Simulation summary

entrance-channel complex of the gas-phase ScBr3 + SiH4 → Sc(SiH3)Br2 + HBr silylation, in the singlet electronic state
functional: ωB97X-D3(BJ)
d(Sc–Br) for the bond broken by the reaction: 2.42 angstrom
Mayer bond index of the Sc-Br bond that the reaction cleaves: 1.12
d(H–Si) for the bond broken by the reaction: 1.52 angstrom
Mayer bond index of the H-Si bond that the reaction cleaves: 0.71
d(Sc–Si) for the bond formed by the reaction: 3.12 angstrom
MBO(Sc–Si) for the bond formed during the reaction: 0.22

gas-phase conversion of ScBr3 to ScBr2Cl via protonolysis by HCl with release of HBr
functional: ωB97X-D3(BJ)
first reactant's reacting Sc–Br bond length: 2.41 angstrom
Mayer's bond order for the reacting scandium-bromine bond in the first-listed reactant: 1.12
Hirshfeld atomic charge on scandium in reactant 1: 0.59 e
H–Cl bond length (reacting bond, second reactant): 1.28 angstrom
Mayer bond order of the second reactant's reacting hydrogen–chlorine bond: 0.99

an intermediate of the gas-phase ligand exchange ScBr3 + Zn(C2H5)2 → Sc(C2H5)Br2 + Zn(C2H5)Br, singlet, with both the old and the new bonds, off the path
functional: ωB97X-D3(BJ)
d(Sc–Br) for the bond broken by the reaction: 2.49 angstrom
Mayer bond index of the Sc-Br bond that the reaction cleaves: 0.89
d(Zn–C) for the bond broken by the reaction: 2.16 angstrom
Mayer bond index of the Zn-C bond that the reaction cleaves: 0.51
d(Sc–C) for the bond formed by the reaction: 2.22 angstrom
MBO(Sc–C) for the bond formed during the reaction: 0.62